| Compound | Symmetry | Method | Remark | Formation energy per atom [eV/atom] |
|---|---|---|---|---|
| lacunar spinel AlMo₄S₈ | F-43m | r2SCAN meta-GGA | doubtful: it includes the strain energy of another functional's geometry | -1.0 |
| Sc₃Y₂BN₆ | P3m1 | r2SCAN meta-GGA | doubtful: it includes the strain energy of another functional's geometry | -1.4 |
| MoSnS₄ | P-6m2 | r2SCAN meta-GGA | doubtful: it includes the strain energy of another functional's geometry | -0.5 |
| GaInSe₃ | P6₃/mmc | PET-OMAD-S (machine-learned potential) | - | -0.4 |